First-principles data

Ga diffusion along the Σ5 (210)[001] symmetric tilt grain boundary in fcc Cu / DFT (PBEsol) (remark: the same calculation in r2SCAN missed its lab check; may depend on the cell's width) / diffusion barrier of the Ga interstitial or interstitialcy along [1-20]: 0.98 eV